Calculated properties

| crystal | system | theory | remark | C_Q(¹⁷O) [MHz] |
|---|---|---|---|---|
| a-InGaZnO4 model prepared by cooling at 270 K/ps | O atom (bonded to 1 In, 1 Ga and 1 Zn; 3.59 Å from the defect) at interstitial H (charge -1; as a hydroxyl; nearest metals Ga at 2.3 Å, Ga at 2.3 Å, Zn at 2.4 Å, Zn at 2.5 Å and In at 3.2 Å) | LAK on r2SCAN geometries | such values missed their lab check; a learned potential made the glass; metals trap two of the electrons, and in HSE06 such forms are almost never as stable as charge +1; includes a lasting rearrangement of the glass | 3.73 |